First-principles data

Crystal & Functional & Remark & Adsorption energy (negative values indicate binding) [eV] & Energy of formation from Ti(s), CH$_4$(g) and H$_2$(g) [eV] \\
\hline
Ti(CH3)2Cp2 adsorbed on Si-terminated C54-TiSi2(111) & r²SCAN+rVV10//rev-vdW-DF2 & the same calculation in rev-vdW-DF2 missed its lab check & -0.70 & 12.04 \\